DFT-PBEsol run on rhombohedral BiFeO3 [R3c, #161], +1.5% isotropic strain within the (0001) plane finished: hole mass (harmonic mean over directions) = 3.593 m_e, largest spin moment on one atom = 3.631 μB, energy relative to the unstrained cell = 4.811 meV/atom, mean in-plane stress, positive in tension = 4.459 GPa; vs experiment: unstrained BiFeO3 (perovskite, R3c): ordered moment = 3.7 μB (for Fe, neutron diffraction)